Computed values

MnAs in Pnma, constrained to the MnP lattice
functional: DFT-LDA
calculated band gap: 0.00 eV
measured: unstrained MnAs (P63/mmc): band gap = 0 eV (metallic, no gap)

cubic SrVO3 in Pm-3m, +4.5% shear strain between [110] and [001]
functional: DFT-LDA
remark: doubtful: the k-mesh, or the interpolation on it, may be too coarse
net moment: 0.06 μB/atom

Zn4NbMn in F-43m, constrained to the TiNbZn4 lattice
functional: vdW-DF
calculated band gap: 0.00 eV

Ga2Se2Te in I41md, under biaxial strain of +1.5% in the (001) plane
functional: HSE06 hybrid DFT
remark: doubtful
mean electron mass: 0.19 m_e